{"compound": "CsInMo2O8", "space_group": "P-3m1", "system": "+2.4% uniaxial strain along [11-20]", "method": "r2SCAN", "calculated smallest direct gap [eV]": 4.564}